DFT results

a-Si3N4 surface bearing 4.3 NH2 groups and 4.3 NH groups per nm², reaction NH2* + iPrOH → OiPr* + NH3 (iPrOH = isopropanol), 1.16 nm² cell | optB88-vdW//r2SCAN+rVV10 (remark: not checked against measurements; its edge-sharing tetrahedra may be unusually reactive; one patch of a glass that a learned potential made; the slab has a lower form) | reaction energy (from the separated reactants to the adsorbed products) -1.32 eV | reaction energy (from the separated reactants to the separated products) -0.79 eV | desorption energy of the gaseous product 0.53 eV
InGaZnO4 quenched into the amorphous state at 270 K ps⁻¹, O atom (bonded to 2 In and 2 Zn; 3.59 Å from the defect) at an O vacancy holding two H (charge 0; as two H on metals; the missing O was bonded to 1 In, 1 Ga and 2 Zn; nearest metals Ga at 1.8 Å, Zn at 2.0 Å, In at 2.2 Å, Zn at 2.3 Å and In at 3.6 Å) | HSE06 on r2SCAN geometries (remark: such values missed their lab check; a learned potential made the glass) | quadrupole coupling C_Q of ¹⁷O 3.35 MHz
H-doped (11-21)[1-100] symmetric tilt grain boundary in hcp Ru, interstitial, 2.39 solute atoms per nm² | r2SCAN (remark: the solute's site lies off the boundary plane) | shortest H-Ru distance 1.87 Å | Bader charge of the H solute -0.23 e | expansion normal to the boundary, relative to the clean one 0.03 Å
bare (100) face of TiN, tetrakis(dimethylamido)hafnium adsorbed on a full inhibitor layer of pyridine (bound by pyridine → C5H4N* + ½ H2; 4.5 per nm²), less one molecule per cell,, 1.78 nm² cell | transition-state theory on r2SCAN+rVV10 (remark: not checked against measurements; its electronic state is in doubt; with estimated vibrations) | log10 of the rate constant of molecular desorption in s⁻¹ (150 °C) 12.0
a shorted capacitor of tetragonal (P4mm) BaTiO3 (001) between SrO-ended SrRuO3(001) electrodes, 25 cation planes thick, ending in TiO2, cubic perovskite SrRuO3 strained to fit the film, abrupt single-domain model, planes counted from the interface that the polarization points away from | r2SCAN+rVV10 (remark: not checked against measurements) | out-of-plane polar cation-anion offset in cation plane 7 0.11 Å | out-of-plane polar cation-anion offset in cation plane 8 0.09 Å | out-of-plane polar cation-anion offset in cation plane 9 0.11 Å | out-of-plane polar cation-anion offset in cation plane 10 0.09 Å | out-of-plane polar cation-anion offset in cation plane 11 0.11 Å | out-of-plane polar cation-anion offset in cation plane 12 0.09 Å
gas-phase ion-pair formation e⁻ + SiH3(dmae) → SiH2(dmae)⁺ + H⁻ + e⁻, dmae: 2-dimethylaminoethoxo | B2GP-PLYP-D3(BJ)//ωB97X-D3(BJ) (remark: not checked against measurements) | thermochemical threshold energy at 0 K 7.58 eV
amorphous oxide of In and Zn in the atomic ratio 1:2, In atom (with a share of the trapped electrons; neighbours O at 2.24, 2.32, 2.48 and 2.54 Å; H at 2.06 Å; nearest metal In at 2.82 Å; 2.06 Å from the defect) at an O vacancy holding one H (charge -1; as H on metal; the missing O was bonded to 1 In and 2 Zn; nearest metals Zn at 1.8 Å, Zn at 2.0 Å, In at 2.2 Å, In at 3.2 Å and Zn at 3.3 Å) | r2SCAN ΔSCF (remark: not checked against measurements; a learned potential made the glass; it may ionize in a larger cell; metals trap two of the electrons, and in HSE06 such forms are almost never as stable as charge +1; without the cell's charged background, about 0.2 eV higher per unit of positive charge) | core-level In 3d binding-energy shift (relative to its element's mean in the defect-free film) -0.02 eV
a-SiO2 with an OH site density of 4.1 sites/nm², MoO2Cl2 adsorbed on a full inhibitor layer of 1,2,4-triazole (bound by triazole + OH* → C2H2N3* + H2O; 3.4 per nm²), 1.45 nm² cell | transition-state theory on optB88-vdW//r2SCAN+rVV10 (remark: not checked against measurements; one patch of a glass that a learned potential made; the slab has a lower form; with estimated vibrations) | Arrhenius activation energy of molecular desorption (400 °C) 0.96 eV | log10 of the rate constant of molecular desorption in s⁻¹ (250 °C) 8.1 | log10 of the rate constant of molecular desorption in s⁻¹ (400 °C) 10.1 | log10 of the rate constant of molecular desorption in s⁻¹ (550 °C) 11.4
Sc-substituted wurtzite AlN (27.1% cation-site substitution), (0001) film at +1% biaxial strain, one quasi-random Al35Sc13N48 cell | r2SCAN+rVV10 (remark: not checked against measurements) | lattice constant a 3.261 Å | lattice constant c 4.951 Å
amorphous In-Ga-Zn oxide (In:Ga:Zn = 3:1:1), O atom (of a hydroxyl; neighbours Zn at 1.97 Å (which has 4 O), In at 2.20 Å (6 O); H at 0.988 Å; 0.99 Å from the defect) at interstitial H (charge +1; as a hydroxyl; nearest metals Zn at 2.4 Å, In at 2.6 Å, Ga at 2.7 Å, In at 3.1 Å and In at 3.1 Å) | LAK ΔSCF on r2SCAN geometries (remark: a learned potential made the glass; without the cell's charged background, about 0.2 eV higher per unit of positive charge) | core-level O 1s binding-energy shift (relative to its element's mean in the defect-free film) 0.75 eV
aqueous oxidation of the Si-H bond of Si-H at a corner of a ten-atom cage cut from silicon and capped with H, as on a (111) face (a cluster model of silicon) by peracetic acid, 3 further explicit waters, etchant at 1 mol/L, one-step oxidation | r2SCAN-D4/SMD//B3LYP-D4 (remark: this method missed its lab check; the change with temperature is unreliable; B3LYP-D4 and ωB97M-V disagree, so the saddle may be misplaced) | log10 of the Eyring rate per bond in s⁻¹ (80 °C, 1 mol/L of etchant) 1.1
the reaction CH3CH2CH2C* → CH3CH2CHC* + H* on Ir(211) | rev-vdW-DF2 (remark: this method missed its lab check) | activation barrier from the adsorbed reactant 0.45 eV
CHNH/HfSi(210) (Si termination, lattice parameters b < c < a) | RPBE//rev-vdW-DF2 (remark: the same calculation in rev-vdW-DF2 missed its lab check) | formation energy (against CH4(g), NH3(g) and H2(g)) 1.80 eV
bcc Tl, r2SCAN structure | r2SCAN + spin-orbit coupling + Boltzmann transport with a constant mean free path (remark: the same calculation in r2SCAN missed its lab check; the lattice has imaginary phonons at 295 K in one or more functionals) | ordinary weak-field Hall coefficient at 295 K (negative if electron-like) 0.859 ×10⁻¹⁰ m³/C
Si(100)-(2×1), with one H on each dimer atom, reaction Ru(dmbd)(CO)3 → Ru(dmbd)(CO)2* + CO (Ru(dmbd)(CO)3 = tricarbonyl(2,3-dimethylbutadiene)ruthenium), 1.18 nm² cell | rev-vdW-DF2//r2SCAN+rVV10 (remark: r2SCAN+rVV10 missed its lab check on barriers) | activation barrier (from the adsorbed state) 1.64 eV | transition-state energy (relative to the separated reactants) 1.13 eV
monoclinic HfO2 in P2_1/c, No. 14, H interstitial complexed with a H interstitial, charge 0, C1 symmetry, atom: one of the defect's two H, with 1 H and 1 Hf as neighbours | r2SCAN | single-atom (Einstein) wavenumber (stiffest axis, with all other atoms held) 3120 cm-1 | single-atom (Einstein) wavenumber (middle axis, with all other atoms held) 1035 cm-1 | single-atom (Einstein) wavenumber (softest axis, with all other atoms held) 470 cm-1
MoO2F* → MoO2* + F* on Mo(110) precovered with 16.9 Si/nm², 1.12 nm² cell | RPBE//rev-vdW-DF2 (remark: the barrier may be too high, as the path starts above the reactants' lowest state) | reverse activation barrier from the separately adsorbed products 1.38 eV | energy of the transition state less that on the clean surface, both relative to the gas 1.65 eV
reaction Al(Me-amd)(CH3)2* → Al(CH3)2* + Me-amd* on Al-terminated RuAl(100), Me-amd: N,N'-dimethylacetamidinate | rev-vdW-DF2 | Al-N distance in the transition state (breaking bond) 3.81 Å | magnitude of the transition state's imaginary frequency (rigid slab) 76 cm-1 | net Bader charge on the adsorbate in the transition state -0.84 e | zero-point correction to the forward barrier 0.01 eV
gas-phase ligand exchange NbH3Cp2 + Al(CH3)3 → NbH2(CH3)Cp2 + AlH(CH3)2 | ωB97X-D3(BJ) | Al-H distance (new bond in the second product) 1.59 Å | Al-H Mayer bond order (new bond in the second product) 0.94 | Hirshfeld charge on the Al in the second product 0.55 e
ZrSiO4 in I4_1/amd, No. 141, Mg incorporated on the Zr sublattice | r2SCAN with HSE06 band edges (remark: a further charge may be stable) | highest stable charge 0.00 e | lowest stable charge -2 e
Ti at the Σ9 (114)[1-10] symmetric tilt grain boundary in fcc Cu, substituting for Cu 3.6 Å from the boundary plane, one solute atom per 1.08 nm² | r2SCAN (remark: this method missed its lab check) | segregation energy from a substitutional site in bulk Cu (negative if bound) -0.10 eV
Ti-doped monoclinic Hf0.5Zr0.5O2 (P21/c) with 25% of cation sites substituted, stress-free, one quasi-random Hf12Zr12Ti8O64 cell | r2SCAN | mean static permittivity (at fixed strain) 23.4 | lowest principal static permittivity (at fixed strain) 17.4 | middle principal static permittivity (at fixed strain) 23.7 | highest principal static permittivity (at fixed strain) 29.0
near-interface oxygen vacancy in a-Al2O3/a-SiO2, 4.5 Å into the amorphous SiO2 from interface 2, at a site bonded to 2 Si | TASK (remark: one site in one model; shallow levels aren't counted) | stable charge with the Fermi level at the VBM of amorphous Al2O3 2 e | stable charge with the Fermi level at the CBM of amorphous Al2O3 0.00 e
loss of one H atom from adsorbed CHNH to the surface, forming CNH* and H*, on Al-terminated Al3Ta(110) | rev-vdW-DF2 (remark: this method missed its lab check) | activation barrier from the adsorbed reactant 1.41 eV